{"formula": "Co2 Cu1", "sg": "#139", "xc": "r2SCAN meta-GGA", "N(E) within ~0.4 eV of E_F [states/eV per atom]": 0.754, "degree of spin polarisation around E_F [%]": -62.25, "maximum atom-resolved spin moment [μB]": 1.881}